Simulation summary

ZrRuSi4C6 (space group Pmm2) by PBEsol → ΔE<sub>f</sub> 0.03 eV/atom